Computed values

MoCo7 (P-6m2) was studied in r²SCAN (remark: doubtful), where its calculated bandgap equals 0.00 eV.
Within MACE-MPA-0 (machine-learned potential), Co₂Cu₂NiAl₅ (P-1, #2) is found to have a Hill shear modulus of 65.29 GPa, a modulus of elasticity (Hill average) of 172.5 GPa, a Poisson's ratio from the Hill-averaged bulk and shear moduli of 0.321, an aggregate compressional wave velocity VP of 6.450 km s⁻¹, a polycrystalline shear wave velocity of 3.310 km s⁻¹ and a Debye temperature (elastic) of 479.2 K.
Within HSE06+D3, CS₂ (Cmce, #64) (at 2 GPa) is found to have an onset energy of strong light absorption (abs. coeff. 10/μm) of 3.882 eV, a reflectivity R(λ = 589 nm) of 15.71 %, a n(589 nm) of 2.313, a k (589 nm) of 0.000, a n(193 nm) of 0.355 and a k (193 nm) of 0.915.
Zr₃HfAl₂C₂ (P-3m1, #164) was studied in r²SCAN (remark: doubtful: it includes the strain energy of another functional's geometry), where its formation energy equals -0.78 eV atom⁻¹.
Within LDA, Ba₂CoAgN (P4/mmm, #123) is found to have a density of states within about 0.2 eV of the Fermi energy of 0.484 states/eV per atom.
Within PET-MAD-S 1.6+D3(BJ) (machine-learned potential), K2TeBr4I2 (C2/m) is found to have a Hill shear modulus of 4.92 GPa, a modulus of elasticity (Hill average) of 13.25 GPa, a Poisson's ratio from the Hill-averaged bulk and shear moduli of 0.345, an aggregate compressional wave velocity VP of 2.290 km s⁻¹, a polycrystalline shear wave velocity of 1.113 km s⁻¹ and a Debye temperature (elastic) of 112.6 K.
Within rev-vdW-DF2, MgCu₂ZnO₄ (Pmm2, #25) is found to have a length of lattice vector a of 5.422 Å, a b of 5.455 Å, a length of lattice vector c of 2.981 Å, a crystal density of 5.288 g/cc and a ⟨dNN⟩ of 1.981 Å.
Within rVV10, C₂₄H₁₆S₂ (P2₁, #4) is found to have a calculated smallest direct gap of 1.742 eV.
Within PET-OMat-S (machine-learned potential), Cd₂Si₂PAs₃ (Cm, #8) (P1-ordered, unlike-pair fraction 50%) is found to have a Hill shear modulus of 25.99 GPa, a modulus of elasticity (Hill average) of 67.46 GPa, a maximum zone-centre vibrational frequency of the computational cell of 476.7 cm-1, an energy difference ΔE with respect to the C2 ordered configuration of 81.13 meV atom⁻¹, a Poisson's ratio from the Hill-averaged bulk and shear moduli of 0.298 and an aggregate compressional wave velocity VP of 4.447 km s⁻¹.
Within PET-OMat-S (machine-learned potential), Al6N2P3As (P3m1) (-1% biaxial strain in the (0001) plane) is found to have an atomic volume of 17.3 Å³/atom.
BaAg₂ (P6/mmm, #191) was studied in r²SCAN, where its single-crystal elastic constant C13 equals 24.56 GPa, its single-crystal elastic constant C33 equals 38.73 GPa, its single-crystal elastic constant C44 equals 17.72 GPa, its Poisson's ratio from the Hill-averaged bulk and shear moduli equals 0.312, its aggregate compressional wave velocity VP equals 2.957 km s⁻¹ and its polycrystalline shear wave velocity equals 1.545 km s⁻¹.
Within LDA, Ag₄Pb (R-3m, #166) is found to have an atomic volume of 18.7 Å³/atom.